Formula; Space group; Case; Functional; Result
InN (indium nitride); -; lithium-on-indium substitution (LiIn); HSE06; "dNN(Li–N) at q = +2 1.90 angstrom; Li dopant offset from the lattice site at q = +2 1.01 angstrom"
Si2CN4; Aea2, orthorhombic; lithium-on-silicon substitution (LiSi); DD-RSH-CAM; "dNN(Li–N) at q = +3 1.83 angstrom; Li dopant offset from the lattice site at q = +3 2.85 angstrom; dNN(Li–N) at q = 0 1.87 angstrom; Li dopant offset from the lattice site at q = 0 0.16 angstrom; dNN(Li–N) at q = -1 1.90 angstrom; Li dopant offset from the lattice site at q = -1 0.18 angstrom"